[GGA-PBEsol] Cd3Hg3Zn2Se8 (Cmm2), +1.6% biaxial strain in the (001) plane: energy relative to the unstrained cell = 1.790 meV/atom, mean in-plane stress, positive in tension = 0.683 GPa